compound  symmetry  case  theory  theoretical E_gap [eV]
Co2AsTe2  P63/mmc  isolated sheet, 4 layers  vdW-DF3-opt2  0.0
InGeS3  C2/m  -  HISS  1.8
Ga2InAlO6  P31  -  HSEsol  4.0
Cu2Ni3Co  Pmn21  (100) face, 4.9 Å film  HSE06  0.0
ThSe2Cl2  C2/m  isolated sheet, 2 layers  vdW-DF-cx  1.5
Sc6AsS5  C2/m  (010) face, 5.5 Å film  HSE06  0.0
AuAsO4  I-4  (100) face, 12.1 Å film  r2SCAN+D3(BJ)  2.0
Bi2S2Te  C2/m  -  HSE06+D3  1.9